Computed values

PET-OMAD-S (machine-learned potential) predicts that monoclinic Na2AuGaF6 (C2/m) (+1% biaxial strain in the (100) plane) has a volume of 14.7 Å³ per atom. SevenNet-0 (machine-learned potential) gives monoclinic Mn2VS4 (C2/m) a volume of 15.0 Å³ per atom. r²SCAN predicts that cubic ZrPt7 (Fm-3m) (-1.5% uniaxial strain along [111]) has a volume of 15.8 Å³ per atom. SevenNet-l3i5 (machine-learned potential) predicts that NbCoNiAl (F-43m) has a volume of 13.3 Å³ per atom. WC predicts that orthorhombic ordered Zr0.75Ti0.25S2 (Cmmm) has a volume of 21.9 Å³ per atom. HSEsol gives trigonal RuNi2Al3 (P-3m1) (+0.75% biaxial strain in the (11-20) plane) a volume of 12.1 Å³ per atom. EAM (force field) gives monoclinic FeCoPtNi (P2/m) (+2% biaxial strain in the (100) plane) a volume of 11.9 Å³ per atom. LDA gives Sn2SiSSe5 (P3m1) a volume of 22.8 Å³ per atom. r²SCAN predicts that tetragonal ordered MnAl0.5In0.5 (P4/mmm) has a volume of 16.1 Å³ per atom. rev-vdW-DF2+U gives monoclinic Cu2MnSiS3Se (Cm) a volume of 19.7 Å³ per atom. PBEsol gives trigonal Ni5Al3 (P3m1) a volume of 11.9 Å³ per atom. PBEsol gives tetragonal Mn2Fe3Ni2 (I4mm) (remark: doubtful) a volume of 10.4 Å³ per atom.